DFT results

PBEsol gives ZrTiMn [Imma, #74] a mean density of states in a window of roughly ±0.2 eV centred on E_F of 0.941 states/eV per atom. LDA predicts that NiAg [P6_3/mmc, #194] (remark: doubtful) has a mean density of states in a window of roughly ±0.2 eV centred on E_F of 0.976 states/eV per atom and a spin polarization near E_F of -19.49 %. PBEsol predicts that V2WCN2 [Amm2] (+1.5% biaxial strain in the (001) plane) has a mean density of states in a window of roughly ±0.2 eV centred on E_F of 0.124 states/eV per atom, an E(ε) − E(0) of 10.63 meV atom⁻¹ and an average of the two in-plane principal stresses (tension taken as positive) of 12.25 GPa. LAK gives TiVO4 [I-4m2, #119] ((110) in-plane biaxial strain of -3%) a mean density of states in a window of roughly ±0.2 eV centred on E_F of 0.519 states/eV per atom, a spin polarization near E_F of 100 % and a largest single-site spin moment (m_max) of 1.048 μB. PBE gives AgCu3Ni2Sn2 [Amm2] (at 16 GPa) a mean density of states in a window of roughly ±0.2 eV centred on E_F of 0.400 states/eV per atom. PBEsol predicts that manganese tetraphosphide [I4/mmm, #139] (starting from the Immm structure) (remark: not the ground state) has a mean density of states in a window of roughly ±0.2 eV centred on E_F of 0.524 states/eV per atom, a spin polarization near E_F of -9.04 %, a largest single-site spin moment (m_max) of 1.589 μB and a total-energy difference E − E_I4/mmm of -0.15 meV atom⁻¹. optB86b-vdW predicts that a sheet of TaSe2 has a mean density of states in a window of roughly ±0.2 eV centred on E_F of 0.614 states/eV per atom. revTPSS gives W2PtAl5 [P4/mmm, #123] a mean density of states in a window of roughly ±0.2 eV centred on E_F of 0.527 states/eV per atom.